Simulation summary

| Compound | Symmetry | System | Functional | Remark | Energy of substitution [eV] |
|---|---|---|---|---|---|
| δ-CW | - | Au_W defect, on 1 of 18 sublattice sites | r²SCAN+D3(BJ)-ATM+SOC | doubtful: it includes the strain energy of another functional's geometry | 5.85 |
| trigonal Ga2InSe2Te | #156 | S_Te defect (site 2 of 2), on 1 of 8 sublattice sites | r²SCAN | doubtful: it includes the strain energy of another functional's geometry | -0.63 |
| cubic Cu7In | #225 | Fe_Cu defect (next to 10 Cu and 2 In), on 1 of 28 sublattice sites | HSE06 | doubtful: it includes the strain energy of another functional's geometry | 0.56 |
| orthorhombic Ba2O5W | #62 | Ce_Ba defect (site 1 of 2), on 1 of 8 sublattice sites | PBEsol | - | 0.57 |
| hexagonal C2InSnTi4 | #187 | Mg_In defect, on 1 of 4 sublattice sites | HSE06 | doubtful: it includes the strain energy of another functional's geometry | 0.64 |
| Hg3Se2Te | Cc | Sb substituting for Te, 1 in 6 | PET-MAD-S 1.6 (machine-learned potential) | - | 0.95 |
| ErNi4Cd | F-43m | Pd substituting for Ni, 1 in 16 | r²SCAN | - | -0.44 |
| monoclinic K2S4SrZn2 | #12 | Se_S defect (3-fold site), on 1 of 24 sublattice sites | r²SCAN | - | 0.16 |
| monoclinic ordered Hf0.5Ti2.5N2O3 | #8 | P_N defect (site 1 of 4), on 1 of 12 sublattice sites | SevenNet-0 (machine-learned potential) | - | 3.07 |
| tetragonal Bi2FeO6 | #136 | As_Bi defect, on 1 of 8 sublattice sites | LDA | doubtful: it includes the strain energy of another functional's geometry | -0.84 |
| tetragonal GeIn2MgN4 | #121 | Sb_Mg defect, on 1 of 4 sublattice sites | MACE-MPA-0 (machine-learned potential) | - | 3.68 |
| monoclinic ordered K1.5Na0.5ZnSn | #6 | Ca_K defect (site 3 of 3), on 1 of 12 sublattice sites | PBEsol | doubtful | -0.29 |
| kyanite (Al2O5Si) | - | Be_Si defect (site 1 of 2), on 1 of 4 sublattice sites | HSE06 | doubtful: it includes the strain energy of another functional's geometry | 6.87 |
| trigonal ordered Ga0.75Al0.25Se | #156 | I_Se defect (site 5 of 8), on 1 of 24 sublattice sites | SevenNet-l3i5+D3(BJ) (machine-learned potential) | - | 0.20 |
| SrPt2B | P3212 | P substituting for B, 1 in 9 | PET-OMAD-S (machine-learned potential) | - | -1.19 |
| orthorhombic Fe5Pt3 | #65 | Ga_Pt defect (next to 8 Fe and 4 Pt), on 1 of 12 sublattice sites | r²SCAN | - | -0.06 |
| monoclinic BGaIn2P4 | #6 | As_P defect (site 4 of 4), on 1 of 16 sublattice sites | r²SCAN | - | -0.23 |
| Pd2P2O7 | C2/c | Au substituting for Pd (site 2 of 2), 1 in 8 | r²SCAN+rVV10 | doubtful: it includes the strain energy of another functional's geometry | 1.27 |
| cubic CuTa3 | #223 | Zr_Ta defect, on 1 of 24 sublattice sites | HSE06 | - | -0.08 |
| hexagonal Al3Hf2Pd | #194 | Sn_Al defect, on 1 of 18 sublattice sites | r²SCAN | - | 0.78 |
| orthorhombic Ca2GaNi3Si4 | #21 | Pd_Ni defect (4-fold site), on 1 of 9 sublattice sites | PET-OMat-S (machine-learned potential) | - | -0.54 |
| orthorhombic Al6Fe | #63 | Sn_Fe defect, on 1 of 4 sublattice sites | WC | doubtful: it includes the strain energy of another functional's geometry | 3.76 |
| tetragonal InMgZr2 | #123 | Zn_In defect, on 1 of 8 sublattice sites | HSE06 | - | 0.72 |
| monoclinic Al3As7Ga2In2 | #8 | Cd_Al defect (site 3 of 3), on 1 of 9 sublattice sites | TM | doubtful: it includes the strain energy of another functional's geometry | 1.36 |
| orthorhombic ordered In0.75Al0.25P0.5As0.5 | #38 | Ga_In defect (site 2 of 2), on 1 of 12 sublattice sites | PET-MAD-S 1.6 (machine-learned potential) | - | -0.24 |
| monoclinic Al2AsInN2 | #8 | C_N defect (site 1 of 4), on 1 of 12 sublattice sites | r²SCAN | - | 2.28 |
| γ-H2V | - | W_V defect, on 1 of 16 sublattice sites | r²SCAN | - | 1.60 |
| tetragonal AgBiF4 | #109 | Pb_Bi defect, on 1 of 4 sublattice sites | r²SCAN | - | 0.97 |
| monoclinic AcLaRb2Se4 | #10 | Ba_La defect, on 1 of 4 sublattice sites | r²SCAN+D3(BJ) | - | 2.38 |
| hexagonal Fe6Si6Y | #191 | Ge_Si defect (site 2 of 3), on 1 of 18 sublattice sites | PET-OMat-S (machine-learned potential) | - | 0.56 |
| HfGe3Si2N8 | C2/m | P substituting for N (next to 1 Ge, 1 Hf and 2 Si), 1 in 16 | HSE06 | doubtful: it includes the strain energy of another functional's geometry | 3.45 |
| SnSiGe2 | P-4m2 | Ga substituting for Si (site 1 of 2), 1 in 8 | r²SCAN+SOC | doubtful: it includes the strain energy of another functional's geometry | -0.02 |